We ran r²SCAN on LaRhGe (space group P213) and found that its theoretical band gap is 0.00 eV.
When NbOCl3·H2O (space group P21/m) is calculated with DD-r2SCANH with spin-orbit coupling, the theoretical band gap is 5.70 eV.
We ran HSE on TlPb2BiO4 (space group P4mm) and found that its theoretical band gap is 1.70 eV.
We ran HSE on LaAlGeSe4 (space group Ama2) and found that its theoretical band gap is 2.25 eV.
We ran r²SCAN on perovskite YGaO3 (space group Pnma) and found that its theoretical band gap is 4.81 eV.
When NaVO2F2 (space group P21) is calculated with HSE, the theoretical band gap is 3.86 eV.
When LiAsF6 (lithium hexafluoroarsenate) (space group R-3) (start: HSE06) is calculated with GW (G₀W₀@HSE06), the theoretical band gap is 12.02 eV.
We ran r²SCAN on CsMgF3 (cesium magnesium fluoride) (space group P63/mmc) and found that its theoretical band gap is 7.73 eV.
We ran HSE on LiBeBN2 (space group Pmm2) and found that its theoretical band gap is 3.36 eV.
When LiAlS2 (lithium aluminum disulfide) (space group P41212) is calculated with HSE, the theoretical band gap is 4.84 eV.
We ran DD-RSH-CAM with spin-orbit coupling on CsSeCN (cesium selenocyanate) (space group P4/nmm) and found that its theoretical band gap is 6.27 eV.
When NiGa2Se2 (space group R3m) is calculated with HSE, the theoretical band gap is 0.00 eV.